With r2SCAN+U+rVV10, we obtain for MnHgCs2Cl6 (Fm-3m) a magnitude of the spin contribution to the manganese magnetic moment in the presence of SOC of 4.44 Bohr magnetons.

With r2SCAN, we obtain for NbSnS2 (P-6m2) a tin electric field gradient (V_zz) of 31.4 ×10²¹ V/m², a η of the EFG at Sn of 0.00, a niobium electric field gradient (V_zz) of -2.66 ×10²¹ V/m², a η of the EFG at Nb of 0.00, an abs(C_Q) for Nb of 20.6 MHz and a position of the highest-frequency peak in the niobium NQR spectrum of 3.43 MHz.